Computed values

Mo (001) (space group Pm-3n, No. 223), d_slab = 8.1 Å
functional: LDA
remark: doubtful: it includes the strain energy of another functional's geometry
surface energy per unit area: 3.22 J m-2
lab value: Mo (phase not stated): mean surface energy 2.63 J/m² (at melting point, in vacuum, zero creep)

hexagonal Gd2O3 (11-20), d_slab = 7.4 Å
functional: PET-OMat-S+D3(BJ) (machine-learned potential)
surface energy per unit area: 1.57 J m-2

In3Al2P2As3 (space group Imm2), (100) surface, 4.1 Å film
functional: r²SCAN
surface energy per unit area: 0.59 J m-2

Mg4IrPtAl2 (11-20) (space group P-6m2, No. 187), d_slab = 6.5 Å
functional: HSE06
remark: doubtful: it includes the strain energy of another functional's geometry
surface energy per unit area: 1.36 J m-2

VMoN (100) (space group P4/nmm, No. 129), d_slab = 7.2 Å
functional: PBEsol
surface energy per unit area: 2.90 J m-2

VWMoGe6 (100) (space group Fmm2, No. 42), d_slab = 4.6 Å
functional: r²SCAN
surface energy per unit area: 1.58 J m-2

Ca2Ag6Zn (0001) (space group P-3m1, No. 164), d_slab = 12.1 Å
functional: HSE12s
remark: doubtful: it includes the strain energy of another functional's geometry
surface energy per unit area: 0.58 J m-2

YGe3 (100) (space group Cmcm, No. 63), d_slab = 8.0 Å
functional: HSE06
remark: doubtful: it includes the strain energy of another functional's geometry
surface energy per unit area: 1.17 J m-2

Nb4AlB (101) (space group P4/mcc, No. 124), d_slab = 3.9 Å
functional: PBEsol
surface energy per unit area: 2.60 J m-2

Hf5In (110) (space group P4/mmm, No. 123), d_slab = 8.8 Å
functional: PBEsol
surface energy per unit area: 1.72 J m-2

rock-salt USb (001), d_slab = 18.3 Å
functional: PBEsol+SOC
surface energy per unit area: 0.84 J m-2

Pt5P2 (001) (space group C2/c, No. 15), d_slab = 11.0 Å
functional: PBEsol
surface energy per unit area: 1.82 J m-2

HfPo (001) (space group Fm-3m, No. 225), d_slab = 8.9 Å
functional: HSE06
remark: doubtful: it includes the strain energy of another functional's geometry
surface energy per unit area: 0.21 J m-2

LaNiAs2 (100) (space group P4/nmm, No. 129), d_slab = 4.0 Å
functional: PET-OMat-S (machine-learned potential)
surface energy per unit area: 0.73 J m-2

Sc2HfIn3 (101) (space group P4/mmm, No. 123), d_slab = 12.2 Å
functional: HSE12s
remark: doubtful: it includes the strain energy of another functional's geometry
surface energy per unit area: 1.33 J m-2

TaNbMoP3 (space group Cm), (010) surface, 8.2 Å film
functional: PET-OMat-S (machine-learned potential)
surface energy per unit area: 2.27 J m-2